First-principles data

Within DFT-r2SCAN, Cu2PtI3 in Imm2 is found to have an enthalpy of formation of 0.06 eV atom⁻¹.